Computed values

r²SCAN+rVV10 predicts that W(110) slab, initially bare, with N surface coverage of 3.5 atoms per square nanometre (in-plane supercell area: 0.85 nm2) (remark: from a provisional projection) has a mean ICOHP per N-W bond, added N with 3 W neighbors of -5.26 eV and a mean N-W bond order (ICOBI) for added N bonded to 3 W of 0.74.